DFT results

K1 Na1 S1 (Pnma, no. 62), magnesium atom occupying a sodium lattice site, optimal growth conditions for forming the defect | r2SCAN with HSE06 band edges | formation energy with Fermi level in mid gap -0.53 eV
ordered Ga0.75Al0.25P (P-43m, no. 215), antisite phosphorus on the aluminum sublattice | hybrid DFT (HSE06) | zero phonon line (hole capture at charge +1) 1.31 eV | relaxation energy (hole capture at charge +1) 0.29 eV | mean phonon energy (hole capture at charge +1) 36 meV | lower bound on the Huang Rhys factor (hole capture at charge +1) 8.2 | classical barrier to nonradiative capture (hole capture at charge +1) 0.90 eV | emission peak if radiative (hole capture at charge +1) 1.02 eV
hafnon (hafnium silicate), fluorine interstitial, optimal growth conditions for forming the defect | r2SCAN with HSE06 band edges (remark: further charges may be stable) | formation energy with Fermi level in mid gap 2.39 eV
hafnium trisulfide(101) slab (P2_1/m, no. 11), terminated by S over S and HfS, from the bulk band edges | hybrid DFT (HSE06) | ionization potential 6.37 eV
MgInAlTe4 (I-4), F on Te's site, in the growth that favours it most | r2SCAN+rVV10 with HSE06 band edges (remark: further charges may be stable) | formation energy with Fermi level in mid gap 1.88 eV
Al2 Ge4 Sr3(001) slab (C2/m, no. 12), terminated by Ge over Al | DFT (r2SCAN) | surface energy 0.68 J/m²
Hg1 S3 Zn2 (Fdd2, no. 43), antisite sulfur on the mercury sublattice, optimal growth conditions for forming the defect | r2SCAN with HSE06 band edges (remark: further charges may be stable) | formation energy with Fermi level at valence band top (charge +2) 1.01 eV | formation energy with Fermi level at valence band top (charge +1) 1.18 eV | formation energy with Fermi level at valence band top (charge 0) 1.90 eV | formation energy with Fermi level at valence band top (charge -1) 3.55 eV | formation energy with Fermi level at valence band top (charge -2) 5.12 eV
ordered Ga0.875Al0.125As (F-43m, no. 216), silicon atom occupying an aluminum lattice site | r2SCAN with HSE06 band edges (remark: further charges may be stable) | transition level above valence band (+1/0) 1.46 eV | transition level below conduction band (+1/0) 0.01 eV